{"compound": "monoclinic ZrS₂", "space_group": "P2₁/c, No. 14", "method": "PBEsol", "remark": "doubtful: it includes the strain energy of another functional's geometry", "ΔE relative to Fm3̄m [meV/atom]": -222.2}
{"compound": "rhombohedral double perovskite Ba₂BiSbO₆", "method": "PBE", "ΔE relative to Fm3̄m [meV/atom]": -13.16}
{"compound": "orthorhombic Cu₂Te", "space_group": "Imm2, No. 44", "method": "RPBE", "ΔE relative to Fm3̄m [meV/atom]": -12.02}
{"compound": "monoclinic K₂SnCl₆", "space_group": "P2₁/c, No. 14", "method": "MACE-MPA-0+D3(BJ) (machine-learned potential)", "ΔE relative to Fm3̄m [meV/atom]": -4.60}